First-principles data

V2MoN3 (space group R32, rhombohedral) / vdW-DF-cx (remark: doubtful: it includes the strain energy of another functional's geometry) / energy of mixing from MoN and VN in the P-6m2 structure -36.34 meV/atom